Computed values

When one impact of a neutral 50 eV Ar atom on pristine (100) facet of TiN (incidence along the surface normal, lateral distance 1.08 Å to an N at the top and 1.12 Å to a Ti 0.2 Å below the top, slab temperature 0 K) is calculated with r2SCAN molecular dynamics (remark: one trajectory, not a mean), the greatest depth of the Ar (below the host's highest atom, negative above it) is 0.62 Å, the closest approach of the projectile to any N atom is 1.59 Å, the closest approach of the projectile to any Ti atom is 1.51 Å, the greatest recoil energy of any of the slab's Ti atoms is 13.63 eV and the greatest recoil energy of any of the slab's N atoms is 5.63 eV.
We ran r2SCAN molecular dynamics on one impact of a neutral 15 eV Ar atom on Cl/Cu(111) with 9.1 Cl per nm² added to the bare surface (0° incidence, line of flight 0.84 Å from Cl located 1.6 Å above the top and 0.17 Å from Cu located 0.4 Å under the top, surface temperature 0 K) (remark: one trajectory, not a mean) and found that its greatest depth of the Ar (below the host's highest atom, negative above it) is -1.92 Å, its closest approach of the projectile to any Cl atom is 1.86 Å and its closest approach of the projectile to any Cu atom is 2.47 Å.
We ran r2SCAN molecular dynamics on one impact of a neutral 25 eV Ar atom on bare α-Al2O3(0001) (incident along the normal, on a line that passes 0.74 Å from O 0.1 Å below the top and 1.36 Å from Al at the top, slab at 0 K) (remark: one trajectory, not a mean) and found that its greatest depth of the Ar (below the host's highest atom, negative above it) is -0.52 Å, its closest approach of the projectile to any Al atom is 1.71 Å and its closest approach of the projectile to any O atom is 1.71 Å.
We ran r2SCAN molecular dynamics on one impact of a neutral 50 eV Ar atom on pristine molybdenum (110) surface (55° off-normal incidence, aimed along a line 1.26 Å from one top-layer Mo atom and 1.00 Å from another, substrate temperature 0 K) (remark: one trajectory, not a mean) and found that its greatest depth of the Ar (below the host's highest atom, negative above it) is -1.10 Å, its closest approach of the projectile to any Mo atom is 1.53 Å and its greatest recoil energy of any of the slab's Mo atoms is 11.56 eV.